Simulation summary

1. Sr3LaPd8 (space group R3m): r2SCAN unscreened intraband plasma energy 3.04 eV, minimum principal-axis bare plasma energy ħω_p,min 2.96 eV, energy of the lowest-lying plasmon 8.14 eV, negative of the ratio of the real to the imaginary part of the permittivity at 633 nm 0.16, solar absorptivity of the opaque material 46 %, luminous transmittance of a 10 nm thick film 28 %
2. LaSc3S6 (space group P2_1/m): r2SCAN shortest Sc–S bond length 2.51 angstrom, shortest La–S bond length 2.91 angstrom